DFT-PBE gives ordered Hf0.5Zr0.5GeO4 (I-4m2) an electron effective mass of 0.51 m_e.
rev-vdW-DF2 predicts that PbSnO3 (P4mm) (keeping the PbTiO3 lattice) has an electron effective mass of 0.31 m_e.
DFT-PBEsol gives NiWO4 (P2/c) (-3.6% [001] uniaxial strain) an electron effective mass of 1.04 m_e.
DFT-PBE gives BaPbHf2O6 (P4/mmm) (biaxial ε_∥ = -1%, (001) plane) an electron effective mass of 0.74 m_e.
DFT-PBEsol predicts that ordered ZnS0.75Se0.25 (P3m1) (+1% [11-20] uniaxial strain) has an electron effective mass of 0.15 m_e.
DFT-r2SCAN predicts that HfSnO4 (P21212) has an electron effective mass of 0.40 m_e.
DFT-PBEsol gives InGa2Al2As5 (Cm) (-2% uniaxial strain along [010]) an electron effective mass of 0.04 m_e.
PBEsol+D3(BJ) predicts that Ga2BP3 (Imm2) (biaxial ε_∥ = -1.5%, (001) plane) has an electron effective mass of 0.29 m_e.